| compound | symmetry | case | theory | remark | result | experimental value |
|---|---|---|---|---|---|---|
| MgAl | Pmma | - | LDA | - | volume 18.7 Å³/atom | - |
| Ge7Si3 | Cm | B on the Si site (site 3 of 3), sublattice concentration 1/9 | optB88-vdW | doubtful: it includes the strain energy of another functional's geometry | substitution energy E_sub 0.76 eV | - |
| TaWO4 | Cmmm | (010) face, 7.0-Å-thick slab | PBEsol | - | surface energy σ 1.31 J/m2 | - |
| Ge3SSeTe | Cm | (010) face, 4.0-Å-thick slab | PBE | - | average nearest-neighbor distance ⟨dNN⟩ 2.536 angstrom; slab thickness between the outermost nuclei 2.752 angstrom; separation of the closest pair of atoms 2.416 angstrom | - |
| ZnSnTe3 | R3m | - | PBEsol | - | volume 27.1 Å³/atom | - |
| HfTiS2Se2 | Pm | neutral Se-on-S antisite defect (next to 2 Hf and 1 Ti), 24-atom supercell, referenced to the pure elements | r²SCAN+rVV10 | doubtful: it includes the strain energy of another functional's geometry | formation energy E_f 0.52 eV | - |
| MgPd | - | (110)-cut slab, thickness ~9 Å, Al replacing the outermost Mg atoms | LDA | doubtful | electronic DOS in a window of about ±0.2 eV centered on the Fermi energy 0.477 states/eV per atom | - |
| Zr3Si3N8 | R3 | - | RPBE | - | calculated max. energy gap near EF 2.539 eV; calculated E_LUMO − E_HOMO 2.539 eV | - |
| SnIn | C2/m | (010) face, 11.8-Å-thick slab | PBEsol | - | average nearest-neighbor distance ⟨dNN⟩ 3.168 angstrom; slab thickness between the outermost nuclei 9.768 angstrom; separation of the closest pair of atoms 3.073 angstrom | - |
| GaN | - | (110) film, about 11 Å thick | PBE0@PBE | - | calculated band-gap energy 3.48 eV | - |
| LaNiC2 | Amm2 | (010) face, 6.9-Å-thick slab | r²SCAN | - | E_vac − EF 3.38 eV | - |
| AgNaTiO3 | C2/c | - | SevenNet-0 (machine-learned potential) | - | volume 13.8 Å³/atom | - |
| TaNb3 | Fm-3m | - | r²SCAN+rVV10 | - | electronic DOS in a window of about ±0.2 eV centered on the Fermi energy 1.364 states/eV per atom; ⟨vF⟩ 5.547 10⁵ m/s | - |
| LiF | - | (001) face, 16.0-Å-thick slab | PBE+D3(BJ) | - | ionization potential 7.62 eV | LiF (Fm-3m): ionisation energy 12 eV (approximate value, top of F 2p valence band) |
| TiZrCN | P4/mmm | Pb on the Ti site, sublattice concentration 1/8 | r²SCAN | - | electronic DOS in a window of about ±0.4 eV centered on the Fermi energy 0.302 states/eV per atom | - |
| GaAl4P5 | Cm | C on the P site (site 3 of 5), sublattice concentration 1/15 | SevenNet-0+D3(BJ) (machine-learned potential) | - | substitution energy E_sub 2.23 eV | - |
| YSc4N5 | R-3m | C on the N site (site 3 of 3), 6.67% C substitution | PBEsol | - | a-axis lattice constant 3.230 angstrom; c lattice constant 39.47 angstrom; doped-site bond distance d_avg, averaged over the 6 nearest neighbours 2.286 angstrom; change in cell volume per atom 0.771 % | - |
| Au | - | (311)-cut slab, thickness ~9 Å, Pt replacing the outermost Au atoms | r²SCAN | - | electronic DOS in a window of about ±0.2 eV centered on the Fermi energy 0.498 states/eV per atom | - |
| ZrTiS4 | P-3m1 | neutral Zr vacancy, calculated in a cell of 24 atoms | PBE+D3(BJ) | doubtful: the moment doesn't fit the electron count, so bands are partly filled on this k-mesh | total spin moment ms of the cell 2.16 μB; max. atomic spin moment ms 0.255 μB | - |
| Ga4AlAs5 | I-4 | (100) face, 13.6-Å-thick slab | PBE | - | calculated band-gap energy 0.87 eV | Al0.2Ga0.8As (alloy, F-43m): band gap 1.7 eV (film, host layers of quantum well solar cell) |
| Si5GeN8 | R-3m | - | PET-MAD-S 1.6 (machine-learned potential) | - | ΔE_mix vs. Fd-3m Ge3N4 and Fd-3m Si3N4 28.89 meV per atom | - |
| cotunnite-type BaH2 | - | (010) face, 8.2-Å-thick slab | PBE0 | - | calculated direct band gap 4.055 eV | - |
| Ge2SnN4 | Cc | - | LDA | doubtful | hole effective mass (harmonic mean over directions) 1.488 m_e | - |
| HfTi3Si4 | Pmmm | - | LDA | - | electronic DOS in a window of about ±0.4 eV centered on the Fermi energy 0.562 states/eV per atom | - |